Simulation summary

Ti3Cu (1 1 0) surface (P4/mmm), 8.1 Å thick film
functional: LDA
E_vac − EF: 3.94 eV

layered perovskite Sr2RuO4 (I4/mmm), (100) surface, 9.6 Å film
functional: HSE
E_vac − EF: 3.64 eV

Sc4GeS3, (100) slab, ~8 Å thick, outermost Sc replaced by In
functional: GGA-PBEsol
E_vac − EF: 3.88 eV

Mg4PtPdGe2 (P-6m2), (11-20) surface, 8.8 Å film
functional: MS-B86bl
remark: doubtful
E_vac − EF: 4.00 eV